rock-salt CHf (Fm-3m, cubic), bismuth-for-hafnium substitution (BiHf), 1 out of 16 / vdW-DF3-opt1 / N(E) within ~0.4 eV of EF: 0.228 states/eV per atom
Mo4TaV3 (Pmmm, orthorhombic) / r²SCAN / N(E) within ~0.4 eV of EF: 0.813 states/eV per atom
Au2Ga2LaZn (11-20) surface (P-3m1, trigonal), thickness t = 6.6 Å / r²SCAN / work function Φ: 3.99 eV
trigonal Cl6InNa3 (0001) surface (P-31c, trigonal), thickness t = 18.5 Å / r²SCAN+D4 / ionisation energy: 8.68 eV